DFT results

Na5WSbS8 (P-4); r²SCAN; density: 3.04 g/cm³; energy above competing phases: 13 meV/atom; cohesive energy: 3.58 eV/atom
Hf2Bi2N (I4/mmm), (001) surface plane; vdW-DF-cx; work function: 4.7 eV
HfZrCu2GeSi (I4mm); r²SCAN; energy of formation: -0.6 eV per atom
CsK2Nb3O9 (P4mm); r²SCAN; net moment: 0.0 μB per atom
AgZnSiO2(BO3) (I-4); r²SCAN; density: 3.59 g/cm³; energy above competing phases: 105 meV/atom; cohesive energy: 5.30 eV/atom
AgCuSb2S4 (C2/c); HSE06; calculated least direct gap: 2.27 eV
Na2SrTh2Mg4P4N2S (I4/mmm); r2SCAN+rVV10; energy of formation: -1.3 eV per atom
Rb4CaY2HfO8 (Cmce); HSE06; calculated band gap: 5.2 eV